Computed values

Within r²SCAN+rVV10, a WSe₂/PtSTe van der Waals heterostructure is found to have a binding energy Eb of 16.0 meV Å⁻², a separation between the two sheets of 3.71 Å and an interface dipole barrier of 0.0198 eV.
a LaOI/BiOI van der Waals heterostructure was studied in r²SCAN+rVV10, where its binding energy Eb equals 10.3 meV Å⁻², its separation between the two sheets equals 3.83 Å and its interface dipole barrier equals -0.0128 eV.
a MgCl₂/HfS₂ van der Waals heterostructure was studied in r²SCAN+rVV10, where its binding energy Eb equals 10.7 meV Å⁻², its separation between the two sheets equals 3.36 Å and its interface dipole barrier equals -0.0837 eV.
a PtTe₂/W₀.₇₅Mo₀.₂₅Se₂ van der Waals heterostructure was studied in r²SCAN+rVV10, where its binding energy Eb equals 15.8 meV Å⁻², its separation between the two sheets equals 3.66 Å and its interface dipole barrier equals 0.0271 eV.